With RPBE//rev-vdW-DF2, we obtain for the reaction Cu(CF3C(O)CC(CF3)O)(vtms)* → Cu(vtms)* + CF3C(O)CC(CF3)O* on Al/Cu-terminated θ-CuAl2(101) (vtms: vinyltrimethylsilane, SiC5H12) (remark: this method puts whole depositions too far uphill; a bond is so stretched that an adsorbate may be little more than its pieces) an energy change of the surface reaction, each species adsorbed on its own of -0.27 eV. Calculations on the etch step (*O)2(*SiF)SiF + F(g) → (*O)2SiF2 + *SiF• (F• breaking the Si-Si dimer bond; O inserted in two of its back bonds) on Si(100)-(2×1), with one F on each dimer atom (1.18 nm² cell) with HSE06-D3(BJ)//r2SCAN+rVV10 (remark: not checked against measurements) yield a product energy with respect to the separated reactants of -4.19 eV. Calculations on CH$_3$ loss from Si(CH$_3$)$_3$(OC(CH$_3$)(CHC(CH$_3$)(O)))* to give Si(CH$_3$)$_2$(OC(CH$_3$)(CHC(CH$_3$)(O)))* and CH$_3$* on Co(0001) with rev-vdW-DF2 (remark: not checked against measurements) yield an energy change of the surface reaction, each species adsorbed on its own of -0.20 eV. Calculations on the ligand transfer Cl* + Hacnac → acnac* + HCl (acnac = 4-iminopent-2-en-2-olate), which hands acnac to a top Mg atom (originally bonded to 5 Cl) on MgCl2(10-14) (1.56 nm² cell) with ωB97M-V//r2SCAN+rVV10 (remark: not checked against measurements; the product has a lower form) yield an energy of the separated products relative to the separated reactants of 0.51 eV and a ΔE$_{des}$ of the gaseous product of 0.46 eV.